Computed values

According to DD-RSH-CAM, interstitial Cu in β-MoSi2 (P6222) has a minimum Cu–Si interatomic distance in charge state +1 of 2.08 angstrom. At the HSE06 level, a Cu substitutional on C in 3C-SiC (#216) shows a minimum Cu–Si interatomic distance in charge state 0 of 2.13 angstrom and a Cu dopant offset from the lattice site at q = 0 of 0.01 angstrom.